Q: What does r2SCAN with spin–orbit coupling give for electrons in GaNb3O9 [Pmc21]?
A: The S (300 K, doping 1e+18 cm⁻³) is -623 uV/K, the S (300 K, doping 1e+19 cm⁻³) is -425 uV/K, the S (300 K, doping 1e+20 cm⁻³) is -234 uV/K and the S (300 K, doping 1e+21 cm⁻³) is -86 uV/K.

Task: estimate the r2SCAN result for ZnInF3 [Pm-3m].
Answer: Zn-projected mean phonon frequency 175 1/cm, In-projected mean phonon frequency 57 1/cm and F-projected mean phonon frequency 211 1/cm